## RhSiTe3 (R-3)
r2SCAN with spin–orbit coupling results
spin splitting ΔEVB: 0.00 meV
coefficient α of the SOC-induced valence-band spin splitting: 0.00 eV Å
spin-orbit-induced spin splitting in the conduction band: 0.00 meV
linear spin-splitting coefficient of the conduction band: 0.00 eV Å

## ordered BiIn2.25Ga0.75S6 (Pm)
r2SCAN with spin–orbit coupling results
spin splitting ΔEVB: 1 meV
spin-orbit-induced spin splitting in the conduction band: 0.00 meV

## BaGeTeO6 (P-6c2)
r2SCAN with spin–orbit coupling results
spin splitting ΔEVB: 0.00 meV
spin-orbit-induced spin splitting in the conduction band: 0.00 meV

## RbBiO2 (C2/c)
r2SCAN with spin–orbit coupling results
spin splitting ΔEVB: 0.00 meV
coefficient α of the SOC-induced valence-band spin splitting: 0.00 eV Å
spin-orbit-induced spin splitting in the conduction band: 0.00 meV
linear spin-splitting coefficient of the conduction band: 0.00 eV Å

## Ba(SH)2 (Pnma)
r2SCAN with spin–orbit coupling results
spin splitting ΔEVB: 0.00 meV
coefficient α of the SOC-induced valence-band spin splitting: 0.00 eV Å
spin-orbit-induced spin splitting in the conduction band: 0.00 meV
linear spin-splitting coefficient of the conduction band: 0.00 eV Å

## NaInBr4 (P2_12_12_1)
r2SCAN with spin–orbit coupling results
spin splitting ΔEVB: 29 meV
coefficient α of the SOC-induced valence-band spin splitting: 0.05 eV Å
spin-orbit-induced spin splitting in the conduction band: 0.00 meV

## gamma′-V2O5 (Pnma)
r2SCAN with spin–orbit coupling results
spin splitting ΔEVB: 0.00 meV
coefficient α of the SOC-induced valence-band spin splitting: 0.00 eV Å
spin-orbit-induced spin splitting in the conduction band: 0.00 meV
linear spin-splitting coefficient of the conduction band: 0.00 eV Å

## Rb4Ac3InO8 (R-3m)
r2SCAN with spin–orbit coupling results
spin splitting ΔEVB: 0.00 meV
coefficient α of the SOC-induced valence-band spin splitting: 0.00 eV Å
spin-orbit-induced spin splitting in the conduction band: 0.00 meV
linear spin-splitting coefficient of the conduction band: 0.00 eV Å

## Ba3Sb2 (R-3c)
r2SCAN with spin–orbit coupling results
spin splitting ΔEVB: 0.00 meV
coefficient α of the SOC-induced valence-band spin splitting: 0.00 eV Å
spin-orbit-induced spin splitting in the conduction band: 0.00 meV
linear spin-splitting coefficient of the conduction band: 0.00 eV Å

## CsLi2SeBr (I4mm)
r2SCAN with spin–orbit coupling results
spin splitting ΔEVB: 0.00 meV
spin-orbit-induced spin splitting in the conduction band: 0.00 meV

## BaGa2Cl8 (P2/c)
r2SCAN with spin–orbit coupling results
spin splitting ΔEVB: 0.00 meV
coefficient α of the SOC-induced valence-band spin splitting: 0.00 eV Å
spin-orbit-induced spin splitting in the conduction band: 0.00 meV
linear spin-splitting coefficient of the conduction band: 0.00 eV Å

## CsAgHgSe2 (Cmme)
r2SCAN with spin–orbit coupling results
spin splitting ΔEVB: 0.00 meV
coefficient α of the SOC-induced valence-band spin splitting: 0.00 eV Å
spin-orbit-induced spin splitting in the conduction band: 0.00 meV
linear spin-splitting coefficient of the conduction band: 0.00 eV Å

## C5H9N9 (P2_1/m)
r2SCAN with spin–orbit coupling results
spin splitting ΔEVB: 0.00 meV
coefficient α of the SOC-induced valence-band spin splitting: 0.00 eV Å
spin-orbit-induced spin splitting in the conduction band: 0.00 meV
linear spin-splitting coefficient of the conduction band: 0.00 eV Å

## LiCa2NSe (P4/mmm)
r2SCAN with spin–orbit coupling results
spin splitting ΔEVB: 0.00 meV
coefficient α of the SOC-induced valence-band spin splitting: 0.00 eV Å
spin-orbit-induced spin splitting in the conduction band: 0.00 meV
linear spin-splitting coefficient of the conduction band: 0.00 eV Å

## Cs3TlZn2Br8 (P-3m1)
r2SCAN with spin–orbit coupling results
spin splitting ΔEVB: 0.00 meV
coefficient α of the SOC-induced valence-band spin splitting: 0.00 eV Å
spin-orbit-induced spin splitting in the conduction band: 0.00 meV
linear spin-splitting coefficient of the conduction band: 0.00 eV Å

## In(NO3)3·5H2O (C2/c)
r2SCAN with spin–orbit coupling results
spin splitting ΔEVB: 0.00 meV
coefficient α of the SOC-induced valence-band spin splitting: 0.00 eV Å
spin-orbit-induced spin splitting in the conduction band: 0.00 meV
linear spin-splitting coefficient of the conduction band: 0.00 eV Å